Crystal  Symmetry  System  Method  Remark  Total magnetic moment per atom [μB per atom]
Fe<sub>5</sub>Al<sub>3</sub>  #65  -  BEEF-vdW  -  1.0
Cr<sub>2</sub>NiCu  #123  same cell size and shape as Cr<sub>2</sub>PtCu  HSE12  -  0.0
C<sub>8</sub>H<sub>5</sub>NiS<sub>5</sub>  #4  P = 3 GPa  PBEsol+SOC  -  0.0
NpSn<sub>3</sub>  #123  ε<sub>biax</sub> = +1.5% in the (100) plane  HISS  -  0.0
VPbGe  #151  -  PBEsol  -  0.1
PdNi<sub>2</sub>Al  #123  -  v2-sregTM  -  0.2
PdCoSn  P4/nmm  -  PBEsol  -  0.3
BaAg<sub>2</sub>CuF<sub>8</sub>  #82  -  HSE06  -  0.1
VFeAs2  Pmc21  spins up-down-up-down  PBEsol  -  0.0
Mg2VO3  Immm  -2% uniaxial strain along [010]  PBEsol  -  0.0
Mn<sub>5</sub>Tl<sub>2</sub>Al  #139  -  r2SCAN-L  not the ground state  1.4
Ru<sub>2</sub>Ir<sub>9</sub>Co  #123  P = 4.5 GPa  r2SCAN  -  0.2
MgMnCoPt  #216  -  HSE12  -  1.5
PtNi<sub>4</sub>Zn  #65  alternating spin-up and spin-down (001) planes  r2SCAN-L  -  0.0
VPt<sub>2</sub>Ge  #139  -  r2SCAN  not the ground state  0.4
γ′-tetracobalt nitride  -  uniaxially strained by +1% along [001]  SCAN  -  1.3
Mn<sub>3</sub>Co<sub>2</sub>Pt<sub>3</sub>Ni<sub>4</sub>  #10  [100], [010] shear strain component = +3.38%  vdW-DF2  -  1.3
B20 CrGe  P213  -  HSE06  doubtful: the cells may be in different spin or electronic states, so their differences needn't come from the stated change  1.7
Co6PdNi  Pmm2  -  SCAN  -  1.5
FeCo<sub>3</sub>B<sub>4</sub>  #25  -  r2SCAN  -  0.0
CrPt<sub>4</sub>Cu<sub>3</sub>  #139  -  PBEsol  -  0.3
CrPd2Ag  P4/mmm  at 8 GPa  rVV10  -  0.9
LuMoO<sub>4</sub>  #141  -  HSE06  -  0.2
Ca<sub>2</sub>FeO<sub>3</sub>Cl  #129  -  r2SCAN+D3(BJ)  -  0.7